## MoW2S9 (space group Cmmm)
PET-MAD-S 1.6 (machine-learned potential) results
bulk modulus: 79 GPa

## In3GaSe4 (space group Cm)
PBE+D3(BJ) results
bulk modulus: 28 GPa

## monoclinic Ag2Cu3NiSn2 (space group Pm, #6)
MACE-MPA-0 (machine-learned potential) results
bulk modulus: 93 GPa

## tetragonal SrAl2ZrO6 (space group P4/mmm, #123)
rigid-ion Morse (force field) results
bulk modulus: 206 GPa

## trigonal HgCdSTe (space group P3m1, #156)
Stillinger-Weber (force field) results
bulk modulus: 48 GPa

## monoclinic HfGeO4 (space group Pc, #7)
MACE-MPA-0 (machine-learned potential) results
bulk modulus: 184 GPa
observed: HfGeO4 (I41/a): bulk modulus 242 GPa

## trigonal SiSSe (space group P3m1, #156), using the GeSSe cell parameters
PBE+D3(BJ) results
bulk modulus: 29 GPa

## TiSi (space group Fm-3m)
r²SCAN results
bulk modulus: 118 GPa

## Hf3MoS8 (space group P-3m1)
rVV10 results
bulk modulus: 42 GPa

## Cd4Hg2STe5 (space group P3m1)
Stillinger-Weber (force field) results
bulk modulus: 46 GPa

## zinc-blende GaP (space group F-43m, #216), P = 4 GPa
GGA-PBEsol results
bulk modulus: 102 GPa
observed: GaP (cubic, F-43m) at ambient pressure: bulk modulus 89 GPa

## orthorhombic Fe2Co3Ag3 (space group Pmmm, #47)
EAM (force field) results
bulk modulus: 140 GPa

## V3Mn3Sn2 (space group Amm2)
SevenNet-l3i5 (machine-learned potential) results
bulk modulus: 144 GPa

## tetragonal BaSrHfSnO6 (space group P4/nmm, #129)
SevenNet-0 (machine-learned potential) results
bulk modulus: 151 GPa

## LaIn3 (space group Pm-3m)
GGA-PBEsol results
bulk modulus: 59 GPa

## trigonal Pb3CGe2 (space group P3m1, #156)
DFT-LDA results
bulk modulus: 57 GPa